Simulation summary

PBEsol predicts that CsAuBr3 in I4/mmm, no. 139 (at the lattice parameters of CsAuI3) has a mean NN distance of 2.783 Å. r2SCAN gives PtCu in P-6m2, no. 187 (at the lattice parameters of AlCu) an electron-phonon resistivity at 300 K of 4.8 uOhm cm. PBEsol gives rock-salt LaP in Fm-3m (at 6 GPa) a DOS near E_F (about ±0.2 eV) of 0.151 states/eV per atom, a ⟨v_F⟩ of 3.836 10⁵ m/s, a shear modulus (VRH average) of 50.05 GPa, a Young's modulus E in the Hill approximation of 128.8 GPa, a c11 of 236.3 GPa and a c12 of 32.45 GPa. PET-OMAD-S (machine-learned potential) predicts that AlBN2 in P-4m2, no. 115 (biaxial ε_∥ = +2%, (110) plane) has a strain energy of 8.677 meV/atom and an avg. in-plane stress (+ = tension) of 8.393 GPa.